| Crystal | Space group | Method | Result |
|---|---|---|---|
| SrPd4Au8 | I4/mmm | r2SCAN meta-GGA | interband ε_2 at 3 eV 11; interband ε_2 at 5 eV 4.8 |
| FeLi₄P₆O₁₈ | P1 | r²SCAN+U | average volume per atom 13 Å3/atom |
| Ru₄Mg₁₇Ce₂ | I-42m | r2SCAN meta-GGA | average volume per atom 21 Å3/atom |
| Nb₃MnSe₈ | P-6m2 | r²SCAN+rVV10 | EFG tensor eigenvalue V_zz for Mn 1.60 ×10²¹ V/m²; (V_xx − V_yy)/V_zz at the Mn site 0.31; size of the Mn NMR quadrupolar coupling C_Q 12.8 MHz; highest Mn NQR frequency 3.77 MHz |